formula	symmetry	method	electron-phonon resistivity at 300 K [μΩ·cm]
Zr₂ZnAl intermetallic	P4/mmm, tetragonal	DFT-PBEsol	33.5
lanthanum nickel copper silicide LaNiCuSi₂	I-4m2, tetragonal	DFT-r2SCAN	14.3